Task: estimate the optB88-vdW result for a Zn-for-Ru substitution in CsCl-type TiRu (substituted fraction x = 1/16).
Answer: density of states N(E) averaged over approximately EF ± 0.4 eV 0.386 states/eV per atom

Q: What does r2SCAN-L give for an I-for-Te substitution in HfSTe (space group P-3m1, trigonal) (substituted fraction x = 1/8)?
A: The density of states N(E) averaged over approximately EF ± 0.4 eV is 0.330 states/eV per atom.

Task: estimate the LDA result for Mo3Co2PtAl2 (space group Pm, monoclinic).
Answer: density of states N(E) averaged over approximately EF ± 0.4 eV 0.937 states/eV per atom

Q: What does HSE06 give for a Li-for-Cr substitution in rock-salt CrN (space group Fm-3m, cubic) (substituted fraction x = 1/16) (remark: not the ground state)?
A: The density of states N(E) averaged over approximately EF ± 0.4 eV is 0.176 states/eV per atom, the spin polarization near EF is 99.26 %, the net spin magnetization integrated over the cell is 43 Bohr magnetons and the maximum site-projected spin moment is 2.637 Bohr magnetons.

Task: estimate the PBEsol result for CaAuAl (space group P31m, trigonal).
Answer: density of states N(E) averaged over approximately EF ± 0.4 eV 0.536 states/eV per atom

Task: estimate the mBEEF result for a Mg-for-In substitution in Ca5In (space group P4/mmm, tetragonal) (substituted fraction x = 1/4).
Answer: density of states N(E) averaged over approximately EF ± 0.4 eV 0.824 states/eV per atom

Q: What does r2SCAN+rVV10 give for a neutral interstitial C atom in LaRu (space group P63/mmc, hexagonal) (32-atom simulation cell) (remark: doubtful)?
A: The density of states N(E) averaged over approximately EF ± 0.4 eV is 0.579 states/eV per atom.

Q: What does PBEsol give for Pb2ZnSnTe4 (space group P4/mmm, tetragonal) (remark: doubtful)?
A: The density of states N(E) averaged over approximately EF ± 0.4 eV is 0.257 states/eV per atom.

Q: What does r2SCAN give for a Co-for-Pd substitution (6-fold site) in Pd2Ge3 (space group Pnma, orthorhombic) (6.25% Co substitution)?
A: The density of states N(E) averaged over approximately EF ± 0.4 eV is 0.267 states/eV per atom.

Task: estimate the LAK result for TaNbN (space group Cm, monoclinic).
Answer: density of states N(E) averaged over approximately EF ± 0.4 eV 0.358 states/eV per atom

Q: What does TM give for a W-for-Ti substitution in Zr2Ti3Ir (space group R-3m, rhombohedral) (substituted fraction x = 1/12)?
A: The density of states N(E) averaged over approximately EF ± 0.4 eV is 1.120 states/eV per atom.

Q: What does MS-B86bl give for PdNi2Si3 (space group P4mm, tetragonal)?
A: The density of states N(E) averaged over approximately EF ± 0.4 eV is 0.293 states/eV per atom.

Task: estimate the PBEsol result for a Pd-for-Pt substitution (next to 8 Fe and 4 Pt) in Fe5Pt3 (space group Cmmm, orthorhombic) (substituted fraction x = 1/12).
Answer: density of states N(E) averaged over approximately EF ± 0.4 eV 1.011 states/eV per atom, spin polarization near EF -31.92 %, net spin magnetization integrated over the cell 58.33 Bohr magnetons and maximum site-projected spin moment 2.786 Bohr magnetons

Q: What does r2SCAN give for a neutral Al-on-Au antisite (5-fold site) in SrAu2Al2 (space group P4/nmm) (40-atom cell)?
A: The density of states N(E) averaged over approximately EF ± 0.4 eV is 0.420 states/eV per atom.

Q: What does r2SCAN give for a P-for-Se substitution (4-fold site) in LaMo6Se8 (space group R-3, rhombohedral) (substituted fraction x = 1/16)?
A: The density of states N(E) averaged over approximately EF ± 0.4 eV is 0.354 states/eV per atom.

Q: What does HSE06 give for Ba substituting for Sr (next to 4 Ag and 3 Ga) in Sr2AgGa (space group Amm2) (1 in 12)?
A: The density of states N(E) averaged over approximately EF ± 0.4 eV is 0.657 states/eV per atom.